Computed values

compound & case & functional & remark & initial-state Zn 1s binding-energy shift (relative to its element's mean in the defect-free film) [eV] & initial-state Zn 1s binding-energy shift (relative to the same atom without the defect) [eV] \\
\hline
a-InGaZnO$_4$ (cooling rate 270 K/ps) & Zn atom (bonded to 4 O; 3.76 Å from the defect) at an O vacancy (charge 0; the missing O was bonded to 1 In and 2 Ga; nearest metals Ga at 1.4 Å, Ga at 1.5 Å, In at 2.3 Å, In at 3.3 Å and In at 3.7 Å) & DFT (r2SCAN) & not checked against measurements; a learned potential made the glass; includes a lasting rearrangement of the glass; with the core hole its sign may differ & -0.13 & 0.25 \\